compound; symmetry; theory; result; measured
AlAs2LiMn; P-4m2; r²SCAN; "ρ_calc 3.92 g/cm^3; atomization energy per atom 3.43 eV per atom"; -
GeF2; Cmc21; r²SCAN; "ρ_calc 2.95 g/cm^3; energy above the convex hull of competing phases 54 meV atom⁻¹; atomization energy per atom 4.01 eV per atom"; "GeF2 (P212121): cohesive energy 4.19 eV per atom (heats of formation); GeF2 (orthorhombic, P212121): density 3.64 g/cm³ (298 K)"
F11Mn4; P1; r²SCAN+U+rVV10; "ρ_calc 3.60 g/cm^3; energy above the convex hull of competing phases 69 meV atom⁻¹"; -
HgI3Ti; P-6c2; r²SCAN+rVV10; "ρ_calc 5.10 g/cm^3; energy above the convex hull of competing phases 110 meV atom⁻¹; atomization energy per atom 2.66 eV per atom"; -